{"formula": "BaLa4(101) surface", "sg": "No. 139", "case": "11.0 Å thin film", "xc": "r2SCAN+SOC", "density of states within about 0.2 eV of the Fermi energy [states/eV per atom]": 1.650}
{"formula": "TiNb", "case": "(110)-oriented film, about 10 Å thick, with gallium in place of the outermost niobium", "xc": "OFR2", "density of states within about 0.2 eV of the Fermi energy [states/eV per atom]": 1.107}
{"formula": "Ni7As2Te", "sg": "I4/mmm", "case": "(100) surface, 7.6 Å film", "xc": "r2SCAN+rVV10", "density of states within about 0.2 eV of the Fermi energy [states/eV per atom]": 0.739}
{"formula": "Y4RuCu3", "case": "(110) film, about 7 Å thick", "xc": "DFT (r2SCAN)", "density of states within about 0.2 eV of the Fermi energy [states/eV per atom]": 0.745}
{"formula": "Rh3Pt7", "case": "(100) film, about 14 Å thick ({110} on the underlying cubic axes)", "xc": "DFT (PBEsol)", "density of states within about 0.2 eV of the Fermi energy [states/eV per atom]": 1.866}
{"formula": "Zr5Te4(101) surface", "sg": "No. 87", "case": "14.3 Å thin film", "xc": "DFT (PBEsol)", "density of states within about 0.2 eV of the Fermi energy [states/eV per atom]": 0.786}
{"formula": "MgV5Ru6", "case": "(001)-oriented film, thickness ≈ 13 Å, indexed as {110} in the underlying cubic cell", "xc": "HSE03", "density of states within about 0.2 eV of the Fermi energy [states/eV per atom]": 0.620}
{"formula": "Pt5Zn", "sg": "P4/mmm", "xc": "vdW-DF-cx", "density of states within about 0.2 eV of the Fermi energy [states/eV per atom]": 1.272}
{"formula": "TaMoSe4", "sg": "No. 6", "case": "2D form, number of layers: 1", "xc": "DFT (LDA)", "density of states within about 0.2 eV of the Fermi energy [states/eV per atom]": 0.583}
{"formula": "cobalt monoboride(110) surface", "sg": "No. 141", "case": "5.2 Å thin film", "xc": "DFT (LDA)", "density of states within about 0.2 eV of the Fermi energy [states/eV per atom]": 0.696}
{"formula": "Ag", "sg": "Fm-3m", "case": "(311) surface, 12.2 Å film", "xc": "DFT (LDA)", "density of states within about 0.2 eV of the Fermi energy [states/eV per atom]": 0.258}
{"formula": "AuAsTe", "sg": "No. 12", "xc": "hybrid DFT (HSE06)", "density of states within about 0.2 eV of the Fermi energy [states/eV per atom]": 0.190}